In experiments on CdGa2Se4 (I-4), the smallest direct gap is 2.43 eV (optical absorption). We ran DFT-r2SCAN on defect chalcopyrite CdGa2Se4 [I-4] and found that its calculated smallest direct gap is 1.934 eV.

When tetragonal LaAgTa2O7 [I-4m2] (-2% axial strain in the [110] direction) is calculated with DFT-PBEsol (remark: doubtful), the directionally averaged hole effective mass (harmonic mean) is 2.619 m₀.

We ran MACE-MPA-0 (machine-learned potential) on orthorhombic La3TiBi2O9 [Cmmm] and found that its ΔH_f is -2.34 eV atom⁻¹.

We ran DFT (LDA) on tetragonal TiRuO4 [P-42_1m] (+0.5% (100) biaxial strain) and found that its volume is 10.1 Å³ per atom.

When orthorhombic CsTlP2S6 [Imm2] (+2.4% (100) biaxial strain) is calculated with DFT-PBEsol, the volume is 28.0 Å³ per atom.

We ran DFT-PBE on tetragonal ordered Sc0.25In0.25Al0.5N [I-4] (-1% (001) biaxial strain) and found that its lowest zone-centre optic mode frequency (negative when imaginary) is 181.6 cm-1, its orientationally averaged electronic relative permittivity ε_r,∞ is 5.991, its static refractive index n(0) averaged over directions is 2.448 and its signed birefringence (n_ε − n_ω) is -0.056.

We ran PBE+U on CsMnW2O8 [P-1] and found that its calculated gap between occupied and unoccupied bands at the sampled k-points (may overestimate the band gap, reported as 0 below 0.1 eV) is 1.85 eV.

We ran DFT-PBE on monoclinic ordered Sn0.5Si0.5O2 [P2_1] (remark: doubtful) and found that its directionally averaged hole effective mass (harmonic mean) is 4.787 m₀.

We ran DFT-PBE on tetragonal Pb2SnTiO6 [I4/m] (-1% (100) biaxial strain) and found that its strain energy is 2.530 meV per atom and its mean biaxial stress (tension positive) is -2.886 GPa.

We ran DFT-r2SCAN on trigonal ordered W0.125Mo0.875N [P3m1] (+0.5% (0001) biaxial strain) and found that its cell parameter a is 5.767 angstrom, its cell length c is 5.625 angstrom, its density ρ is 9.917 g cm⁻³, its mean nearest-neighbour distance is 2.142 angstrom, its min. N–1NN distance is 2.115 angstrom and its maximum first-shell N–neighbour separation r_max is 2.226 angstrom.

When cubic MgAu4Sn [F-43m] is calculated with DFT-PBEsol (remark: doubtful: it includes the strain energy of another functional's geometry), the ΔH_f is -0.14 eV atom⁻¹.

When TiVFe2 [P4/mmm] (+3.6% uniaxial strain along [001]) is calculated with DFT-PBEsol, the density of states within about 0.2 eV of the Fermi energy is 0.898 states/eV per atom, the mean Fermi speed is 2.530 10⁵ m/s, the spin polarization near the Fermi level is 51.59 %, the maximum local spin moment is 0.539 μB, the strain energy is 8.827 meV per atom and the uniaxial tensile stress (negative in compression) is 6.718 GPa.

Measurements on WO3 (phase not stated) at ambient pressure find a band gap of 2.7 eV (indirect, approximate). We ran HSE06@PBE on tetragonal WO3 [P4/ncc] (P = 2 GPa) and found that its calculated E_g is 2.76 eV.

We ran DFT-PBEsol on rhombohedral La2PtSnO6 [R-3] and found that its ΔH_f is -2.17 eV atom⁻¹.

When orthorhombic InLi7O4 [Pmmm] is calculated with TPSS, the density of states within about 0.4 eV of the Fermi energy is 0.228 states/eV per atom.

When hexagonal W2TaN3 [P-6m2] is calculated with DFT-PBEsol, the density of states within about 0.2 eV of the Fermi energy is 0.463 states/eV per atom.

We ran DFT-r2SCAN on Ba2ZrTiO6 [I4/mmm] (on the lattice of Sr2ZrTiO6) and found that its calculated smallest direct gap is 2.956 eV.

We ran RPBE on orthorhombic ordered Si0.125Ge0.875 [Pmm2] (sheared by +2.25% between the [100] and [010] axes) and found that its lowest zone-centre optic mode frequency (negative when imaginary) is 72.24 cm-1.

We ran DFT-r2SCAN on orthorhombic Pb2LaNbO6 [Pmm2] and found that its calculated E_g is 2.06 eV.

We ran HSE06@PBE on a two-dimensional crystal of SnSSe (isotropic in-plane strain of +1.5%) and found that its calculated E_g is 1.71 eV.

We ran DFT-PBEsol on NbZr3O8 [R-3m] and found that its volume is 10.7 Å³ per atom.

When tetragonal GaAl2P3 [I-4m2] is calculated with GFN1-xTB (tight binding), the K_0 is 67 GPa.

We ran GFN1-xTB (tight binding) on Ge3Si7 [Cm] (-1.2% uniaxial strain along [100]) and found that its volume is 22.5 Å³ per atom.

When tetragonal ordered SnTe0.5S0.5 [P4/mmm] (at the lattice parameters of Pb2TeS) is calculated with MACE-MPA-0 (machine-learned potential) (remark: without LO-TO splitting), the maximum zone-center phonon frequency (no LO-TO splitting) is 84 cm-1.